DFT results

At the HISS level, an O vacancy with added 2 Cl near the interface of SiO2 on Si(001) (model 2) (z = 0.8 Å into Si, with z = 0 at interface 1) (remark: one site in one model; a metastable level in HSE06; the passivant doesn't stay bonded at the defect; the same calculation in HSE06 missed its lab check) shows a transition level above valence band of Si (-1/-2) of 1.24 eV.
At the TASK level, a regular Si-Si bond with added H and Cl near the interface of Si4O5N2 on Si(001) (z = 1.0 Å into Si, with z = 0 at interface 1) (remark: one site in one model; one charge is only metastable; the defect moves or rebonds away from this site; its rebonding leaves an atom further out short of a bond; the same calculation in HSE06 missed its lab check) shows a transition level above valence band of Si (0/-1) of 2.00 eV.